Computed values

Task: estimate the harmonic transition-state theory on rev-vdW-DF2 result for the reaction CH3N(CH)CHCN(CH2)CH3* → CH3N(C)CHCN(CH2)CH3* + H* on Co(0001) (remark: this method missed its lab check on barriers).
Answer: decadic logarithm of the forward rate coefficient in s⁻¹ at 200 °C 8.3, decadic logarithm of the forward rate coefficient in s⁻¹ at 300 °C 9.2, decadic logarithm of the forward rate coefficient in s⁻¹ at 400 °C 9.8 and log10 of the site-normalized backward rate constant in s⁻¹ at unit coverages, 300 °C 5.3